Simulation summary

PBEsol gives Ba3Mg3Pd3Zn2Cd (Cm, monoclinic) a ΔH_f of -0.40 eV atom⁻¹.

HSE06 gives Mo2Si3C5 (R3m) a ΔH_f of 0.23 eV atom⁻¹.

BEEF-vdW predicts that WTaGe2Si2 (Cm) (remark: doubtful: it includes the strain energy of another functional's geometry) has a ΔH_f of -0.16 eV atom⁻¹.

PET-OMAD-S (machine-learned potential) predicts that MgCdSeTe (R3m) has a ΔH_f of -0.74 eV atom⁻¹.

WC gives chalcopyrite CdGeP2 (I-42d, tetragonal) (remark: doubtful: it includes the strain energy of another functional's geometry) a ΔH_f of -0.10 eV atom⁻¹. As measured, it has a formation enthalpy of -97.2 kJ/mol.

r2SCAN+rVV10 gives Pb3Zn2S4Te (R3m, rhombohedral) (remark: doubtful: it includes the strain energy of another functional's geometry) a ΔH_f of -0.56 eV atom⁻¹.

r²SCAN gives Ta3GaC (Cmcm) a ΔH_f of -0.58 eV atom⁻¹.

PBEsol gives Ag2HfSeTe2 (Cmc2_1, orthorhombic) a ΔH_f of -0.45 eV atom⁻¹.

HSE06 predicts that CdGaAlSSe3 (P1, triclinic) has a ΔH_f of -0.88 eV atom⁻¹.

PBEsol predicts that NiAl2 (Fm-3m, cubic) has a ΔH_f of -0.44 eV atom⁻¹.

SCAN+rVV10 gives RbNaS (P-6m2, hexagonal) a ΔH_f of -1.22 eV atom⁻¹.

LDA predicts that Mg4InGaSb2N8 (Pm, monoclinic) (remark: doubtful: it includes the strain energy of another functional's geometry) has a ΔH_f of -0.54 eV atom⁻¹.

TPSS predicts that Hf2MnAu (P4/mmm, tetragonal) has a ΔH_f of -0.38 eV atom⁻¹.

GAM predicts that Ni3ZnAl2 (P4/mmm) has a ΔH_f of -0.54 eV atom⁻¹.

r²SCAN gives HfAuAl (F-43m, cubic) a ΔH_f of -0.62 eV atom⁻¹.

r²SCAN gives Ta2CuAl (I4/mmm, tetragonal) a ΔH_f of -0.12 eV atom⁻¹.

PBEsol predicts that CaYCuSe3 (Cmcm, orthorhombic) has a ΔH_f of -1.53 eV atom⁻¹.

PET-OMat-S (machine-learned potential) gives Ti2PdNi3Al2 (P-4m2, tetragonal) a ΔH_f of -0.64 eV atom⁻¹.

vdW-DF2 predicts that ZrTiAg (P4/nmm, tetragonal) has a ΔH_f of -0.07 eV atom⁻¹.

r2SCAN+rVV10 gives MoWO4Cl4 (Pm, monoclinic) a ΔH_f of -1.72 eV atom⁻¹.

LDA gives VHfTaC3 (P-3m1) (remark: doubtful: it includes the strain energy of another functional's geometry) a ΔH_f of -0.70 eV atom⁻¹.

r²SCAN gives BaCaCu2Ga2 (P-3m1, trigonal) a ΔH_f of -0.29 eV atom⁻¹.

PET-OMat-S (machine-learned potential) gives CoNi2Si6 (P-3m1, trigonal) a ΔH_f of -0.41 eV atom⁻¹.

PBEsol predicts that AlB3SbAs3 (Cm, monoclinic) has a ΔH_f of 0.18 eV atom⁻¹.

HSE06 predicts that La2Sc2Si2N (I4/mmm, tetragonal) has a ΔH_f of -1.21 eV atom⁻¹.

r2SCAN+SOC gives LaPt2Al (R-3m, rhombohedral) a ΔH_f of -1.17 eV atom⁻¹.

rev-vdW-DF2 predicts that Ge2S3Te (Pmn2_1, orthorhombic) (remark: doubtful: it relaxed to a cell whose proportions differ from the given one's by over 8%) has a ΔH_f of -0.22 eV atom⁻¹.

r²SCAN gives Ca2AuN (R-3m) a ΔH_f of -0.92 eV atom⁻¹.

HSE06 predicts that Sn3Si2 (R3m, rhombohedral) has a ΔH_f of 0.13 eV atom⁻¹.

TM gives TaTiGe (P-62m, hexagonal) (remark: doubtful: it includes the strain energy of another functional's geometry) a ΔH_f of -0.59 eV atom⁻¹.

LDA gives Y3Zn (P4/mmm, tetragonal) a ΔH_f of -0.18 eV atom⁻¹.

r²SCAN predicts that Hf3Rh6Zn2Ga (Immm, orthorhombic) has a ΔH_f of -0.92 eV atom⁻¹.